DFT results

Sc2CuGe3 (P-6m2)
functional: r²SCAN+D3(BJ)-ATM
V/N: 17.0 Å3/atom